Calculated properties

wurtzite AlN, Ti_Al–Hᵢ center, total magnetization (μB): 1 for q = +1, 0 for q = 0, metastable minimum for q = +1 | DD-r2SCAN (remark: one charge is never the lowest (negative U); such values missed their lab check) | E_rel (q = +1, from the q = 0 geometry) 1.03 eV | S (q = +1, from the q = 0 geometry) 15 | effective vibrational energy ħΩ of the charge +1 state along the +1/0 configuration coordinate 65 meV | E_rel (q = 0, from the q = +1 geometry) 1.35 eV | S (q = 0, from the q = +1 geometry) 17 | effective vibrational energy ħΩ of the charge 0 state along the +1/0 configuration coordinate 77 meV
ordered Ga₀.₂₅Al₀.₇₅P (P-43m), Re_Ga, ordered alloy | r²SCAN (remark: the spin is unsure) | number of unpaired electrons (q = +2) 2 | number of unpaired electrons (q = +1) 1 | number of unpaired electrons (q = 0) 0.0 | number of unpaired electrons (q = -1) 1 | Re local moment for q = +2 (PAW sphere) 1.37 Bohr magnetons | Re local moment for q = +1 (PAW sphere) 0.72 Bohr magnetons
non-crystalline InGaZnO₄ with an adsorbate-free surface, reaction TiCl4 → TiCl3* + Cl* (dissociative adsorption), in-plane supercell area of 1.16 nm² | transition-state theory on r2SCAN+rVV10 (remark: this method missed its lab check on barriers; a lower path may exist; one patch of a glass that a learned potential made) | log10 surface reaction rate constant (s⁻¹, from the adsorbed state, 100 °C) 7.0 | log10 surface reaction rate constant (s⁻¹, from the adsorbed state, 200 °C) 8.2 | log10 surface reaction rate constant (s⁻¹, from the adsorbed state, 300 °C) 8.9 | log10 surface reaction rate constant (s⁻¹, from the adsorbed state, 400 °C) 9.4
GaF3(01-12) with one added GaF3 unit, ligand transfer F* + Hhfac → hfac* + HF, which hands hfac to the added Ga atom (originally bonded to 6 F), 2.01 nm² cell | r2SCAN+rVV10 (remark: this method missed its lab check on barriers; a bond has opened before the start, over an unknown barrier; a lower path may exist; a surface atom is also pulled from its site; the barrier may be largely the molecule's release from another site) | ΔE‡ relative to the adsorbed state 0.92 eV | ETS − E_separated reactants -0.27 eV | reverse activation barrier relative to the adsorbed products 0.60 eV